Computed values

Calculations on the Co(i) defect in sinoite (N2OSi2) (atoms exchanged with reservoirs of the pure elements) with HSE06 hybrid DFT (remark: a lower state may be missing; a hybrid suits this metal reservoir poorly; not checked against measurements) yield a formation energy ΔE_f with the Fermi level at the center of the bandgap of 2.30 eV, a favoured charge state with the Fermi energy at the middle of the band gap of 1 e, a ΔE_f(q = +2) with the Fermi energy at the VBM of -2.89 eV, a ΔE_f(q = +1) with the Fermi energy at the VBM of -1.00 eV, a ΔE_f(q = -1) with the Fermi energy at the VBM of 8.30 eV and a ΔE_f(q = -2) with the Fermi energy at the VBM of 13.79 eV.
Calculations on the Mo(i) defect in beta-Ga2O3 (atoms exchanged with reservoirs of the pure elements) with rev-vdW-DF2 with HSE06 band edges (remark: a lower state may be missing; an unsure finite-size correction; not checked against measurements) yield a formation energy ΔE_f with the Fermi level at the center of the bandgap of 1.64 eV and a favoured charge state with the Fermi energy at the middle of the band gap of 4 e.
With HSE06 hybrid DFT, we obtain for In on Zr's site in monoclinic ZrO2 (space group P21/c) (with the pure elements as reservoirs) (remark: a hybrid suits this metal reservoir poorly; not checked against measurements) a formation energy ΔE_f with the Fermi level at the center of the bandgap of 6.65 eV, a favoured charge state with the Fermi energy at the middle of the band gap of -1 e and a ΔE_f(q = -1) with the Fermi energy at the VBM of 9.28 eV.
Calculations on the Cu(i) defect in beta-CSi (atoms exchanged with reservoirs of the pure elements) with r²SCAN with HSE06 band edges (remark: a lower state may be missing; not checked against measurements) yield a formation energy ΔE_f with the Fermi level at the center of the bandgap of 4.23 eV and a favoured charge state with the Fermi energy at the middle of the band gap of 1 e.
Calculations on interstitial Ar in anatase TiO2 (space group I41/amd) (with the pure elements as reservoirs) with r²SCAN with HSE06 band edges (remark: a lower state may be missing; the guest may have taken a host atom's site; not checked against measurements) yield a formation energy ΔE_f with the Fermi level at the center of the bandgap of 5.36 eV and a favoured charge state with the Fermi energy at the middle of the band gap of 2 e.
Calculations on the Sc(Hf) defect in m-HfO2 (atoms exchanged with reservoirs of the pure elements) with HSE06 hybrid DFT (remark: a hybrid suits this metal reservoir poorly; not checked against measurements) yield a formation energy ΔE_f with the Fermi level at the center of the bandgap of 0.78 eV, a favoured charge state with the Fermi energy at the middle of the band gap of -1 e, a ΔE_f(q = +2) with the Fermi energy at the VBM of 1.54 eV, a ΔE_f(q = +1) with the Fermi energy at the VBM of 1.82 eV and a ΔE_f(q = -1) with the Fermi energy at the VBM of 3.62 eV.
Calculations on Sn on Ba's site in tetragonal BaTiO3 (space group P4mm) (with the pure elements as reservoirs) with r²SCAN with HSE06 band edges (remark: the perfect host is probably unstable at 0 K; not checked against measurements) yield a formation energy ΔE_f with the Fermi level at the center of the bandgap of 4.70 eV and a favoured charge state with the Fermi energy at the middle of the band gap of 1 e.
Calculations on the Gd(Hf) defect in ordered Hf0.5Zr0.5O2 (space group Cmmm, #65) (atoms exchanged with reservoirs of the pure elements) with rev-vdW-DF2 with HSE06 band edges (remark: the guest's 4f shell is frozen; not checked against measurements) yield a formation energy ΔE_f with the Fermi level at the center of the bandgap of 1.27 eV and a favoured charge state with the Fermi energy at the middle of the band gap of -1 e.
Calculations on interstitial Mg in alpha-Si3N4 (space group P31c) (with the pure elements as reservoirs) with rev-vdW-DF2 with HSE06 band edges (remark: a lower state may be missing; not checked against measurements) yield a formation energy ΔE_f with the Fermi level at the center of the bandgap of 1.32 eV and a favoured charge state with the Fermi energy at the middle of the band gap of 2 e.
With r²SCAN with HSE06 band edges, we obtain for I on Si's site in diamond cubic Si (space group Fd-3m) (with the pure elements as reservoirs) (remark: not converged with the cell's size; not checked against measurements) a formation energy ΔE_f with the Fermi level at the center of the bandgap of 3.69 eV and a favoured charge state with the Fermi energy at the middle of the band gap of 1 e.
With r²SCAN with HSE06 band edges, we obtain for Ti on Hf's site in HfSiO4 (space group I41/amd) (with the pure elements as reservoirs) (remark: not checked against measurements) a formation energy ΔE_f with the Fermi level at the center of the bandgap of 2.64 eV and a favoured charge state with the Fermi energy at the middle of the band gap of 0.00 e.
Calculations on interstitial Na in zinc-blende AlP (space group F-43m) (with the pure elements as reservoirs) with rev-vdW-DF2 with HSE06 band edges (remark: a lower state may be missing; not checked against measurements) yield a formation energy ΔE_f with the Fermi level at the center of the bandgap of 1.14 eV and a favoured charge state with the Fermi energy at the middle of the band gap of 1 e.
Calculations on the Ag(i) defect in ordered In0.125Al0.875N (space group Cm, #8) (ordered alloy, elemental reference states for all atomic chemical potentials) with HSE06 hybrid DFT (remark: a lower state may be missing; not checked against measurements) yield a formation energy ΔE_f with the Fermi level at the center of the bandgap of 5.92 eV, a favoured charge state with the Fermi energy at the middle of the band gap of 1 e, a ΔE_f(q = +2) with the Fermi energy at the VBM of 3.37 eV, a ΔE_f(q = +1) with the Fermi energy at the VBM of 3.65 eV and a ΔE_f(q = -1) with the Fermi energy at the VBM of 12.60 eV.
Calculations on Si on Ca's site in CaF2 (space group Fm-3m) (with the pure elements as reservoirs) with rev-vdW-DF2 with HSE06 band edges (remark: not checked against measurements) yield a formation energy ΔE_f with the Fermi level at the center of the bandgap of 4.82 eV and a favoured charge state with the Fermi energy at the middle of the band gap of 2 e.
Calculations on Ag on Sn's site in rutile SnO2 (space group P42/mnm) (with the pure elements as reservoirs) with HSE06 hybrid DFT (remark: not checked against measurements) yield a formation energy ΔE_f with the Fermi level at the center of the bandgap of 7.82 eV, a favoured charge state with the Fermi energy at the middle of the band gap of -1 e, a ΔE_f(q = +1) with the Fermi energy at the VBM of 6.97 eV, a ΔE_f(q = 0) with the Fermi energy at the VBM of 7.85 eV, a ΔE_f(q = -1) with the Fermi energy at the VBM of 9.26 eV and a ΔE_f(q = -2) with the Fermi energy at the VBM of 12.05 eV.
With HSE06 hybrid DFT, we obtain for the K(i) defect in zinc-blende Ge0.5Si0.5 (space group F-43m, #216) (atoms exchanged with reservoirs of the pure elements) (remark: a lower state may be missing; not checked against measurements) a formation energy ΔE_f with the Fermi level at the center of the bandgap of 3.97 eV, a favoured charge state with the Fermi energy at the middle of the band gap of 1 e and a ΔE_f(q = +1) with the Fermi energy at the VBM of 3.43 eV.
Calculations on the B(Se) defect in cubic SeZn (atoms exchanged with reservoirs of the pure elements) with HSE06 hybrid DFT (remark: not checked against measurements) yield a formation energy ΔE_f with the Fermi level at the center of the bandgap of 6.08 eV, a favoured charge state with the Fermi energy at the middle of the band gap of -1 e, a ΔE_f(q = +1) with the Fermi energy at the VBM of 5.46 eV, a ΔE_f(q = 0) with the Fermi energy at the VBM of 6.17 eV, a ΔE_f(q = -1) with the Fermi energy at the VBM of 7.29 eV and a ΔE_f(q = -2) with the Fermi energy at the VBM of 9.20 eV.
With rev-vdW-DF2 with HSE06 band edges, we obtain for the O(i) defect in wurtzite GaN (atoms exchanged with reservoirs of the pure elements) (remark: a lower state may be missing; not checked against measurements) a formation energy ΔE_f with the Fermi level at the center of the bandgap of 1.75 eV and a favoured charge state with the Fermi energy at the middle of the band gap of 0.00 e.
Calculations on the Mg(i) defect in hexagonal BN (atoms exchanged with reservoirs of the pure elements) with r²SCAN+rVV10 with HSE06 band edges (remark: a lower state may be missing; an unsure finite-size correction; not checked against measurements) yield a formation energy ΔE_f with the Fermi level at the center of the bandgap of 2.73 eV and a favoured charge state with the Fermi energy at the middle of the band gap of 2 e.
Calculations on the Se(As) defect in CuAu-ordered Ga0.5Al0.5As (ordered alloy, elemental reference states for all atomic chemical potentials) with HSE06 hybrid DFT (remark: not checked against measurements) yield a formation energy ΔE_f with the Fermi level at the center of the bandgap of -0.24 eV, a favoured charge state with the Fermi energy at the middle of the band gap of 1 e and a ΔE_f(q = +1) with the Fermi energy at the VBM of -1.16 eV.
With r²SCAN with HSE06 band edges, we obtain for the Li(Al) defect in cubic AlAs (atoms exchanged with reservoirs of the pure elements) (remark: not checked against measurements) a formation energy ΔE_f with the Fermi level at the center of the bandgap of 1.54 eV and a favoured charge state with the Fermi energy at the middle of the band gap of -2 e.
With HSE06 hybrid DFT, we obtain for the Cr(Al) defect in ordered Ga0.125Al0.875N (space group Cm, #8) (ordered alloy, 4b site with 4 N nearest neighbors at an average distance of 1.89 Å, chemical potentials set to those of the pure elements) (remark: a hybrid suits this metal reservoir poorly; not checked against measurements) a formation energy ΔE_f with the Fermi level at the center of the bandgap of 3.06 eV, a favoured charge state with the Fermi energy at the middle of the band gap of 0.00 e, a ΔE_f(q = +2) with the Fermi energy at the VBM of 0.56 eV, a ΔE_f(q = +1) with the Fermi energy at the VBM of 0.66 eV, a ΔE_f(q = 0) with the Fermi energy at the VBM of 3.06 eV and a ΔE_f(q = -1) with the Fermi energy at the VBM of 6.69 eV.
With HSE06 hybrid DFT, we obtain for P on O's site in α-quartz GeO2 (space group P3121) (with the pure elements as reservoirs) (remark: not checked against measurements) a formation energy ΔE_f with the Fermi level at the center of the bandgap of 4.48 eV, a favoured charge state with the Fermi energy at the middle of the band gap of 1 e, a ΔE_f(q = +4) with the Fermi energy at the VBM of -5.01 eV, a ΔE_f(q = +3) with the Fermi energy at the VBM of -3.53 eV, a ΔE_f(q = +1) with the Fermi energy at the VBM of 1.55 eV and a ΔE_f(q = 0) with the Fermi energy at the VBM of 4.89 eV.
Calculations on the Au(i) defect in diamond-cubic Ge (atoms exchanged with reservoirs of the pure elements) with HSE06 hybrid DFT (remark: an unsure finite-size correction; a lower state may be missing; not checked against measurements) yield a formation energy ΔE_f with the Fermi level at the center of the bandgap of 2.73 eV, a favoured charge state with the Fermi energy at the middle of the band gap of 1 e and a ΔE_f(q = +1) with the Fermi energy at the VBM of 2.35 eV.